According to r2SCAN+rVV10, the reaction C-C + HBr → C-Br + H-C of one molecule with one C-C bond in hydrogenated amorphous carbon (a-C:H) with 36% H (modelled as C96H54) (at one 1.58 Å bond picked for a low transition state, with the attacked C bonded to 4 C, and the leaving C to 1 H and 2 C at angles of 110° and 125° to the bond, with the molecule beside it, before it reacts) (remark: the glass is a bond-switching model; the molecule is no longer intact at the start) has an attacked-C Bader charge of -0.01 e, a net atomic charge of the leaving C from Bader analysis of -0.07 e, an AIM charge on the bromine atom from the reactant molecule of -0.75 e and a QTAIM charge of the transferred H atom of 0.14 e.